GGA-PBEsol predicts that cubic TiBaO3 in No. 221 has a Voigt–Reuss–Hill shear modulus of 116.7 GPa, an E_Hill of 287.9 GPa, a Poisson's ratio (Voigt–Reuss–Hill average) of 0.234, a longitudinal acoustic velocity (polycrystalline average) of 7.366 km/s, an aggregate shear-wave velocity VS of 4.342 km/s and a Debye temperature derived from elastic moduli of 617.0 K. When it is measured, the Young's modulus is 120 GPa (cubic, ceramic, above Tc). When TiBaO3 (P4mm) is measured, the shear modulus is 38 GPa (ceramic, 298 K, about 99% dense, ultrasonic), the Poisson's ratio is 0.3 (ceramic, poled, 5.55 g/cm3), the longitudinal speed of sound is 5470 m/s (298 K, poled ceramic, along poling axis, constant D (piezoelectrically stiffened)) and the transverse speed of sound is 3160 m/s (298 K, poled ceramic, constant D).
MACE-MPA-0 (machine-learned potential) predicts that ZrHfCa2S6 in No. 26 has a Voigt–Reuss–Hill shear modulus of 25.79 GPa, an E_Hill of 66.57 GPa, a maximum zone-centre vibrational frequency of the computational cell of 344.0 cm⁻¹, a formation energy referenced to the Pnma phases of CaZrS3 and CaHfS3 of 0.345 meV per atom, a Poisson's ratio (Voigt–Reuss–Hill average) of 0.290 and a longitudinal acoustic velocity (polycrystalline average) of 4.609 km/s.
GGA-PBEsol gives Cd4Hg2Se5S in P3m1 (remark: doubtful: the k-mesh, or the interpolation on it, may be too coarse) a Voigt–Reuss–Hill shear modulus of 13.97 GPa, an E_Hill of 38.54 GPa, a C11 of 75.73 GPa, a C12 of 45.54 GPa, a Poisson's ratio (Voigt–Reuss–Hill average) of 0.379 and a longitudinal acoustic velocity (polycrystalline average) of 3.357 km/s.
r2SCAN+D3(BJ) predicts that PtZrHf2S8 in No. 2 has a Voigt–Reuss–Hill shear modulus of 24.54 GPa, an E_Hill of 60.34 GPa and a Poisson's ratio (Voigt–Reuss–Hill average) of 0.229.
MACE-MPA-0 (machine-learned potential) gives NbTa3TiC5 in No. 160 a Voigt–Reuss–Hill shear modulus of 208.1 GPa, an E_Hill of 518.9 GPa, a C11 of 604.2 GPa, a C12 of 191.9 GPa, a C13 of 223.9 GPa and a C33 of 584.4 GPa.
rigid-ion Morse (force field) predicts that Ti2GeO6 in No. 5 (remark: doubtful) has a Voigt–Reuss–Hill shear modulus of 18.64 GPa, an E_Hill of 52.48 GPa, a maximum zone-centre vibrational frequency of the computational cell of 1006 cm⁻¹, a formation energy referenced to the P3121 phases of GeO2 and TiO2 of 1.002 meV per atom, a Poisson's ratio (Voigt–Reuss–Hill average) of 0.407 and a longitudinal acoustic velocity (polycrystalline average) of 6.724 km/s.
MACE-MPA-0 (machine-learned potential) gives AgNa2LiO2 in No. 15 a Voigt–Reuss–Hill shear modulus of 10.31 GPa, an E_Hill of 28.61 GPa, a maximum zone-centre vibrational frequency of the computational cell of 512.0 cm⁻¹, a Poisson's ratio (Voigt–Reuss–Hill average) of 0.388, a longitudinal acoustic velocity (polycrystalline average) of 4.022 km/s and an aggregate shear-wave velocity VS of 1.724 km/s.
PET-OMat-S (machine-learned potential) gives TaV3Nb2N6 in P-6 a Voigt–Reuss–Hill shear modulus of 153.7 GPa, an E_Hill of 392.7 GPa, a maximum zone-centre vibrational frequency of the computational cell of 698.5 cm⁻¹, a formation energy referenced to the P-62m phases of Ta2NbN3 and V2NbN3 of -12.51 meV per atom, a Poisson's ratio (Voigt–Reuss–Hill average) of 0.277 and a longitudinal acoustic velocity (polycrystalline average) of 7.978 km/s.